Q: What does DFT (r2SCAN) give for a Ga dopant on an Al site (Ga$_{\mathrm{Al}}$) in rhombohedral ordered W$_{1.5}$Mo$_{1.5}$Al (#155) (site fraction 1/8)?
A: The substitutional energy is 0.4 eV.